Simulation summary

gaseous GaH3⁻, doublet, anion of: gallium trihydride | ωB97X-D3(BJ) | harmonic frequency ω_1 (of 6 modes, lowest first): 560 cm^-1 | harmonic frequency ω_2 (of 6 modes, lowest first): 750 cm^-1 | harmonic frequency ω_3 (of 6 modes, lowest first): 750 cm^-1 | harmonic frequency ω_4 (of 6 modes, lowest first): 1739 cm^-1 | harmonic frequency ω_5 (of 6 modes, lowest first): 1739 cm^-1 | harmonic frequency ω_6 (of 6 modes, lowest first): 1757 cm^-1
amorphous In-Ga-Zn oxide (In:Ga:Zn = 3:1:2), O atom (bonded to 3 In and 1 Zn; 2.90 Å from the defect) at interstitial H (charge -1; as a hydroxyl; nearest metals Zn at 2.3 Å, Ga at 2.4 Å, Zn at 2.7 Å, In at 2.8 Å and Ga at 2.8 Å) | LAK on r2SCAN geometries (remark: such values missed their lab check; a learned potential made the glass; it may ionize in a larger cell; metals trap two of the electrons, and in HSE06 such forms are almost never as stable as charge +1; includes a lasting rearrangement of the glass) | ¹⁷O quadrupole coupling C_Q (eQV_zz/h): 1.55 MHz
fluorinated bixbyite In2O3(111), with 10.1 F per nm², band of the In-F stretch of F bonded to In (one mode per cell), 1.8 nm² cell | rev-vdW-DF2 (remark: not checked against measurements; one of several forms of this termination) | out-of-plane IR intensity per cell: 23 km/mol
hydrogenated amorphous silicon carbon nitride (SiCN:H) with 39 at.% H (model composition Si36N22C28H54), reaction Si-C + H2 → Si-H + H-C of one molecule with one Si-C bond, at one 1.89 Å bond picked for a low product, with the attacked Si bonded to 1 H, 1 N and 2 C, and the leaving C to 1 H and 3 Si at angles of 90°, 110° and 146° to the bond, at the transition state | r2SCAN+rVV10 (remark: the glass is a bond-switching model) | Bader atomic charge Q of the attacked silicon centre: 2.80 e | net Bader charge on the departing C: -1.80 e | Bader charge of the molecule-derived attacking H: -0.57 e | Bader charge q(H) of the transferred atom: 0.18 e
Ru(0001) slab with an ordered (2×2) overlayer of O adatoms in threefold hcp positions (¼ monolayer), surface Ru atom (bonded to 9 Ru, and to O of the adsorbate; 1.2 Å below the adsorbate-free surface's top heavy atom) beside intact adsorbed H2O, coverage 0.99 per nm² | PBEsol ΔSCF on r2SCAN+rVV10 geometries | Ru 3d5/2 core-level binding energy relative to EF (calibrated against one experimental peak): 279.75 eV | Ru 3d5/2 core-level shift with respect to the substrate line: -0.25 eV
In-Ga-Zn oxide (amorphous, 1:3:2 metal atomic ratio), hydroxyl's O at interstitial H (charge -1; with two electrons trapped on metals) | r2SCAN ΔSCF (remark: a learned potential made the glass; some sites may ionize in a larger cell; some sites include a lasting rearrangement of the glass; most sites are probably less stable than at charge +1) | intersite spread in the chemical shift of the O 1s photoelectron binding energy (1σ, 21 sites): 0.46 eV
Si-N cleavage reaction in silicon nitride wet etching by aqueous OH⁻ (model cluster Si(NH2)2F-NHSiH3), 1 further explicit water, etchant at 1 mol/L, associative path | LC-ωPBE-D3(BJ)/SMD//B3LYP-D4 (remark: this method missed its lab check; the change with temperature is unreliable; with so few waters the separated reactants lie too high, so the etchant seems too reactive; ωB97M-V's Si-N barriers are far below those from measured etch rates) | per-bond log10 TST rate (rate in s⁻¹) for 1 M etchant at T = 80 °C: 5.0
bcc W(100) with 3.7 O atoms per nm², deposited at random and annealed, mean of 2 samples, 161 Å² surface cell | PBEsol + spin-orbit coupling + Boltzmann transport (remark: the same calculation in r2SCAN missed its lab check; the bare face reconstructs in this cell) | diffusivity of surface scattering, 1 - p (0 if perfectly specular): 0.722 | surface-scattering contribution to the resistivity–thickness product per surface, thick-film limit: 14.59 μΩ cm nm
nitrogen substituting for oxygen in amorphous indium gallium zinc oxide (In:Ga:Zn = 5:1:6), at an O site originally bonded to Ga at 1.83 Å, Zn at 1.90 Å, In at 2.20 Å | r²SCAN (remark: a learned potential made the glass; not checked against measurements, and a related check on crystals missed; one site in one model) | ΔE_rxn of O vacancy filling (½N2 reference, charge 0 → -1, EF = EC, negative when favored): 1.40 eV | ΔE_rxn of O vacancy filling (½N2 reference, charge +2 → -1, EF = EC, negative when favored): 2.78 eV
Ga2O3 in the amorphous phase, Ga atom (bonded to 4 O at 1.87 to 1.91 Å), defect-free, quenched sample 4 | r²SCAN (remark: such values missed their lab check; a learned potential made the glass) | ⁷¹Ga C_Q: -17.7 MHz | electric field gradient asymmetry parameter: 0.52
amorphous Al2O3 with 7.2 F atoms/nm², Cl atom (bonded to H, and to Al of the surface; donating an H bond to F) of intact adsorbed HCl, coverage 0.90 per nm² | PBEsol ΔSCF on r2SCAN+rVV10 geometries (remark: its lab check passed, but had no case like this; one small patch, and a learned potential made the glass; the surface is metastable, as it has a lower form; a bond of the surface opens) | Cl 2p3/2 XPS peak position on a binding-energy scale zeroed at the adsorbate-free surface's vacuum level and calibrated with one measured line: 207.01 eV
F on O's site in amorphous In-Ga-Zn oxide (In:Ga:Zn = 4:2:3), at an O site originally bonded to Ga at 1.83 Å, Zn at 2.03 Å, In at 2.18 Å, Fermi level at the conduction band minimum, against ½F2 and ½O2 | HISS (remark: a learned potential made the glass; not checked against measurements; one site in one model) | ΔEf (charge +1): -0.82 eV | ΔEf (charge -1): 0.95 eV
threefold-coordinated Si defect (bonded to three Si) to which O is added, near the interface of HfO2 on (001)-oriented Si, 0.6 Å into the Si from interface 1, the upper (001) face of Si against HfO2 | HSE (remark: one site in one model; the site was built around H, so may be tight; a lower structure may be missing; the passivant also bonds to other atoms; not checked against measurements) | oxygen binding energy (positive when bound, relative to the free atom) for a charge-conserving reaction at q = -1: 6.29 eV | O detachment energy to a free atom (electron chemical potential at Si midgap, positive if bound): 6.00 eV | BE relative to gas-phase atomic O (EC − EF = 0 in Si, positive = favorable binding): 6.29 eV
hydroxylated monoclinic HfO2(-111), with 2.3 terminal OH and 2.3 bridging OH per nm², band of the symmetric C-H stretch of CH2 bonded to C and S (one mode per cell) at the reacting site after the step OH* + EtSH → SEt* + H2O, 1.3 nm² cell | rev-vdW-DF2 (remark: the product may have lower forms) | d_avg of the bonds involved in the stretching mode: 1.101 angstrom
gas-phase dissociative ionization e⁻ + SnMe3(CH2SiMe3) → SnMe2(CH2SiMe3) + CH3⁺ + 2 e⁻ | B2GP-PLYP-D3(BJ)//ωB97X-D3(BJ) (remark: not checked against measurements) | thermodynamic threshold (T = 0 K): 12.69 eV
beryllium telluride (BeTe) (F-43m), extrinsic-type stacking fault on the (111) plane, repeated every 52 Å | HSE06 on r2SCAN geometries (remark: a shift away from the gap comes only from the repetition) | calculated band gap reduction: -0.015 eV | valence-band offset relative to the perfect crystal (positive when the edge is higher): 0.018 eV | E_CBM − E_CBM(perfect crystal): 0.033 eV